Simulation summary

| Crystal | Space group | Method | Wavelength at the reflectance minimum [nm] | Reflectance at the dip minimum [%] |
|---|---|---|---|---|
| tetragonal Y2MnAuC | P4/mmm | r²SCAN | 400 | 38 |
| MnAuZn2 | I4/mmm | r²SCAN | 400 | 40 |
| tetragonal SrCo2B2 | I4/mmm | r²SCAN | 470 | 27 |
| monoclinic Y6C2NS3 | C2/m | r²SCAN | 390 | 20 |
| cubic HfFePtAl | F-43m | r²SCAN | 580 | 41 |
| trigonal AgAuTa2S4 | P-3m1 | r²SCAN | 440 | 24 |
| cubic VMnPtGa | F-43m | r²SCAN | 420 | 42 |
| cubic MgRhBi | F-43m | r²SCAN | 420 | 25 |
| orthorhombic YCo2Ga5 | Immm | r²SCAN | 530 | 45 |
| cubic LuCu6O8I | Fm-3m | r²SCAN | 570 | 23 |
| orthorhombic NbPdAl | Cmcm | r²SCAN | 400 | 48 |
| orthorhombic U2CoC2H | Immm | r²SCAN | 560 | 43 |